Q: What does r2SCAN meta-GGA give for a neutral Pd vacancy in Pd2Au8Al (P-1) (33-atom cell)?
A: The mean outward relaxation of the nearest neighbours around the defect is -0.035 angstrom and the maximum host-atom displacement Δr_max is 0.083 angstrom.

Q: What does HSE06+D3(BJ) give for As substituting for Se (next to 3 W) in W3ReSe4Te4 (Imm2) (25% As)?
A: The DOS within ~0.4 eV of E_F is 0.236 states/eV per atom.

Task: estimate the GGA-PBEsol result for the (100) surface of CsHSe (P21/m) (9.5 Å film).
Answer: E_vac − E_VBM 4.1 eV

Q: What does HISS give for the (001) face of tantalum antimonide (Ta5Sb4) (I4/m, #87) (t_film = 3.5 Å)?
A: The work function φ is 4.2 eV.

Q: What does HISS give for the (100) surface of Ru2CoAl3 (P4/nmm) (6.2 Å film)?
A: The net magnetization is 0.2 Bohr magnetons per atom.

Task: estimate the revTPSS result for arsenic replacing antimony in CdSb2O6 (P-31m, #162) (site fraction 1/6).
Answer: substitution energy E_sub 1.0 eV

Task: estimate the GGA-PBEsol result for selenium replacing germanium (site 1 of 2) in GeS2 (Fdd2, #43) (site fraction 1/12).
Answer: substitution energy E_sub 2.3 eV

Q: What does LDA (VWN) give for TiNb3CN3 (Pm-3m)?
A: The DOS within ~0.4 eV of E_F is 0.467 states/eV per atom.

Q: What does DFT-LDA give for a neutral vacant mercury site in Cu2HgSnS2Se2 (C2, #5) (32-atom supercell, elemental reference states) (remark: doubtful: it includes the strain energy of another functional's geometry)?
A: The E_f is 1.7 eV.

Task: estimate the HSEsol result for iridium replacing tantalum in 211 MAX phase Ta2AlC (site fraction 1/16).
Answer: DOS within ~0.4 eV of E_F 0.269 states/eV per atom

Task: estimate the r2SCAN meta-GGA result for a neutral palladium interstitial in BaPdSbO6 (P312, #149) (cell size N_atoms = 27).
Answer: DOS within ~0.4 eV of E_F 0.102 states/eV per atom

Q: What does r2SCAN meta-GGA give for a neutral vacant aluminum site in intermetallic WMo2Al (Fm-3m, #225) (32-atom supercell, elemental reference states)?
A: The E_f is 3.3 eV.